Calculated properties

* SiMe3(NMe2) adsorbed on bare α-quartz SiO2(0001), closed by siloxane bridges, molecular adsorbate, areal density 0.70 nm⁻²: RPBE-D3//r2SCAN+rVV10 (remark: not checked against measurements) adsorbate binding energy E$_b$ (more negative = stronger binding) -0.54 eV
* cyclohexene adsorbed on hydroxylated α-Al2O3(0001), with 15.3 bridging OH per nm², molecular adsorbate, areal density 0.73 nm⁻²: ωB97M-V//r2SCAN+rVV10 (remark: not checked against measurements) adsorbate binding energy E$_b$ (more negative = stronger binding) -0.61 eV
* NF$_3$ adsorbed on silicon (100)-(2×1) terminated with one Cl per dimer atom, molecular adsorbate, areal density 0.85 nm⁻²: rev-vdW-DF2//r2SCAN+rVV10 (remark: not checked against measurements; at best metastable, as a reacted form is lower in r2SCAN+rVV10) adsorbate binding energy E$_b$ (more negative = stronger binding) -0.12 eV
* SiH$_2$Cl$_2$ adsorbed on H-terminated 4H-SiC(0001), with one H on each top Si atom, molecular adsorbate, areal density 1.02 nm⁻²: HSE06-D3//r2SCAN+rVV10 (remark: not checked against measurements) adsorbate binding energy E$_b$ (more negative = stronger binding) -0.37 eV
* CuCl adsorbed on Al-terminated θ-CuAl2(001) precovered with 3.4 CH3CH(CH2)CH3 per nm², 1.46 nm² cell: r2SCAN+rVV10//rev-vdW-DF2 (remark: the same calculation in rev-vdW-DF2 missed its lab check on clean surfaces; the surface itself rearranges) adsorption energy ΔE$_{ads}$ (exothermic negative) -3.65 eV
* SiMe3(NMe2) adsorbed on hydroxylated bixbyite In2O3(111), with 3.4 bridging OH per nm², molecular adsorbate, areal density 0.56 nm⁻²: rev-vdW-DF2//r2SCAN+rVV10 (remark: not checked against measurements) adsorbate binding energy E$_b$ (more negative = stronger binding) -0.73 eV
* SiH3F adsorbed on Si-terminated Mo3Si(110): RPBE//rev-vdW-DF2 (remark: the same calculation in rev-vdW-DF2 missed its lab check) adsorption energy ΔE$_{ads}$ (exothermic negative) -0.99 eV, ΔE$_{form}$ with HF, SiH$_4$ and H$_2$ gases as the energy reference -1.97 eV
* aniline adsorbed on aminated monoclinic HfO2(001), with 3.8 bridging NH2 and 3.8 bridging OH per nm², molecular adsorbate, areal density 0.95 nm⁻²: RPA@PBEsol//r2SCAN+rVV10 (remark: not checked against measurements; the surface is metastable, as it has a lower form) adsorbate binding energy E$_b$ (more negative = stronger binding) -0.87 eV
* SiMe3(OMe) adsorbed on hydroxylated anatase TiO2(001), with 4.7 terminal OH per nm², molecular adsorbate, areal density 0.78 nm⁻²: RPA+rSE@PBEsol//r2SCAN+rVV10 (remark: not checked against measurements; the real surface's reconstruction is left out) adsorbate binding energy E$_b$ (more negative = stronger binding) -0.89 eV
* Mo(CO)6/β-Si3N4(0001) with 6.0 NH2 and 6.0 NH per nm², coverage 0.67 per nm², intact: rev-vdW-DF2//r2SCAN+rVV10 (remark: not checked against measurements) adsorbate binding energy E$_b$ (more negative = stronger binding) -0.33 eV
* (dimethylamino)trimethylsilane adsorbed on clean Al(111), molecular adsorbate, areal density 0.91 nm⁻²: vdW-DF2 (remark: the same calculation in r2SCAN+rVV10 missed its lab check) adsorbate binding energy E$_b$ (more negative = stronger binding) -0.47 eV
* CH$_2$CNH surface species on a NiSi$_2$(111) slab with silicon termination: r2SCAN+rVV10//rev-vdW-DF2 (remark: the same calculation in rev-vdW-DF2 missed its lab check) adsorption energy ΔE$_{ads}$ (exothermic negative) -2.26 eV, ΔE$_{form}$ with CH$_4$, NH$_3$ and H$_2$ gases as the energy reference 2.52 eV
* TiCl4 adsorbed on GaN(0001), with NH2 on three in four of the top Ga atoms and NH3 on the rest, coverage 0.95 per nm², intact: RPBE-D3//r2SCAN+rVV10 (remark: not checked against measurements; the slab has an unscreened polarization field) adsorbate binding energy E$_b$ (more negative = stronger binding) -0.44 eV
* SiH3OC(CH3)(CHC(CH3)(O)) adsorbed on Mo(111): optB88-vdW//rev-vdW-DF2 (remark: the same calculation in rev-vdW-DF2 missed its lab check; a lower, chelated state may have been missed) adsorption energy ΔE$_{ads}$ (exothermic negative) -3.63 eV, formation energy relative to CH$_4$(g), H$_2$O(g), SiH$_4$(g) and H$_2$(g) 1.37 eV
* SiH$_3$F on Si-terminated C54-TiSi$_2$(111): rev-vdW-DF2 (remark: this method missed its lab check; some starts fell apart, so it may be short-lived) adsorption energy ΔE$_{ads}$ (exothermic negative) -0.45 eV, ΔE$_{form}$ with HF, SiH$_4$ and H$_2$ gases as the energy reference -1.55 eV
* atomic Cl adsorbed on Si0.5Ge0.5(100)-(2×1), with one H on each dimer atom, surface concentration 0.82E14 cm-2: RPBE-D3//r2SCAN+rVV10 (remark: not checked against measurements; one random arrangement of the alloy; a bond of the surface opens) adsorbate binding energy E$_b$ (more negative = stronger binding) -2.25 eV, adsorption energy referenced to half a gas-phase Cl$_2$ molecule -0.96 eV
* NH3 adsorbed on AlN(0001), with OH on three in four of the top Al atoms and H2O on the rest, coverage 1.00 per nm², intact: HSE06-D3//r2SCAN+rVV10 (remark: not checked against measurements; the slab has an unscreened polarization field; the surface is metastable, as it has a lower form; at best metastable, as a reacted form is lower in r2SCAN+rVV10) adsorbate binding energy E$_b$ (more negative = stronger binding) -0.48 eV
* H$_2$ on CH$_2$CHCH$_2$-precovered Rh(111) (2.0 CH$_2$CHCH$_2$/nm²), 1.01 nm² surface supercell: RPBE//rev-vdW-DF2 (remark: the same calculation in rev-vdW-DF2 missed its lab check on clean surfaces; it may split as it lands) adsorption energy ΔE$_{ads}$ (exothermic negative) -0.11 eV, weakening of adsorption relative to the clean surface (positive if weaker) 0.11 eV
* Hhfac adsorbed on Ru(0001), Hhfac: hexafluoroacetylacetone (enol): r2SCAN+rVV10//rev-vdW-DF2 (remark: the same calculation in rev-vdW-DF2 missed its lab check) adsorption energy ΔE$_{ads}$ (exothermic negative) -2.85 eV, formation energy relative to H$_2$O(g), CH$_4$(g), HF(g) and H$_2$(g) 7.71 eV
* MgCp2 adsorbed on fluorinated wurtzite ZnO(10-10), with 11.9 F per nm², molecular adsorbate, areal density 0.75 nm⁻²: RPBE-D3//r2SCAN+rVV10 (remark: not checked against measurements; partly dissociated, with a bond stretched by over 18%; the gap nearly closes, so it's sensitive to the cell and method; the surface is metastable, as it has a lower form; a bond of the surface opens) adsorbate binding energy E$_b$ (more negative = stronger binding) -1.55 eV
* Pt(MeCp)Me3 adsorbed on bare θ-TaN(0001), ending in Ta, molecular adsorbate, areal density 1.12 nm⁻²: r2SCAN+rVV10 (remark: this method missed its lab check; partly dissociated, with a bond stretched by over 18%; the surface is metastable, as it has a lower form; at best metastable, as a reacted form is lower in r2SCAN+rVV10) adsorbate binding energy E$_b$ (more negative = stronger binding) -3.32 eV
* clean amorphous InGaZnO$_4$ with adsorbed SiH$_3$(NiPr$_2$), molecular adsorbate, areal density 0.86 nm⁻²: ωB97M-V//r2SCAN+rVV10 (remark: not checked against measurements; partly dissociated, with a bond stretched by over 18%; one small patch, and a learned potential made the glass; at best metastable, as a reacted form is lower in r2SCAN+rVV10; a bond of the surface opens) adsorbate binding energy E$_b$ (more negative = stronger binding) -1.72 eV
* HfCl$_4$ on the bare Ge(111) (2×2) adatom–rest-atom surface, molecular adsorbate, areal density 0.60 nm⁻²: r2SCAN+rVV10 (remark: this method missed its lab check) adsorbate binding energy E$_b$ (more negative = stronger binding) -1.00 eV
* EtSH adsorbed on hydroxylated β-Ga2O3(010), with 5.8 terminal OH and 5.8 bridging OH per nm², molecular adsorbate, areal density 0.73 nm⁻²: HSE06-D3//r2SCAN+rVV10 (remark: not checked against measurements) adsorbate binding energy E$_b$ (more negative = stronger binding) -0.84 eV